[HISS] PtZnF6 (P-31c, #163): calculated Eg^dir = 5.575 eV
[HSE12s] In2SSe2 (R3m): calculated Eg^dir = 1.226 eV